{"formula": "Au", "sg": "Fm-3m, No. 225", "case": "complex of a substitutional vanadium atom and a lattice vacancy, minimum-energy geometry along the jump path", "xc": "DFT-r2SCAN", "remark": "a doubtful electronic state", "site-projected magnetic moment at the solute, μ_solute [μ_B]": 2.5, "total magnetization change on defect formation [μ_B]": 3.2}
{"formula": "hcp Co", "case": "Sb_{Co}", "xc": "DFT-PBEsol", "site-projected magnetic moment at the solute, μ_solute [μ_B]": -0.1, "total magnetization change on defect formation [μ_B]": -4.1}
{"formula": "Ni", "sg": "Fm-3m", "case": "interstitial O, in the lowest form on its migration path", "xc": "DFT-PBEsol", "site-projected magnetic moment at the solute, μ_solute [μ_B]": 0.1, "total magnetization change on defect formation [μ_B]": -0.8}
{"formula": "hcp Ru", "sg": "P63/mmc", "case": "Mn on Ru's site", "xc": "DFT-PBEsol", "site-projected magnetic moment at the solute, μ_solute [μ_B]": 0.5, "total magnetization change on defect formation [μ_B]": 0.4}